compound	system	functional	remark	result
hydroxylated monoclinic HfO2(-111), with 2.3 terminal OH, 2.3 bridging OH and 2.3 H2O per nm²	O atom (bonded to Ru; accepting an H bond from O) of intact adsorbed RuO4, coverage 0.76 per nm²	PBEsol ΔSCF on r²SCAN+rVV10 geometries	its lab check passed, but had no case like this; a bond of the surface opens; less sure, as electrons probably drifted into a level that the hole pulls down	core-level O 1s binding energy (from the vacuum level of the adsorbate-free surface, calibrated to one measured line) 535.49 eV; core-level O 1s binding-energy shift (relative to the substrate's own line) 0.60 eV
amorphous SiO2 with 4.1 F per nm²	O atom (bonded to C and Hf, and to Si of the surface) of intact adsorbed Hf(MeCp)2Me(OMe), coverage 0.69 per nm²	r²SCAN ΔSCF on r²SCAN+rVV10 geometries	its lab check passed, but had no case like this; one small patch, and a learned potential made the glass; the surface is metastable, as it has a lower form; partly dissociated, with a bond stretched by over 18%	core-level O 1s binding energy (from the vacuum level of the adsorbate-free surface, calibrated to one measured line) 538.62 eV; core-level O 1s binding-energy shift (relative to the substrate's own line) -0.18 eV; initial-state part of the O 1s shift (relative to the substrate's own line) 0.29 eV; final-state (screening) part of the O 1s shift (relative to the substrate's own line) -0.47 eV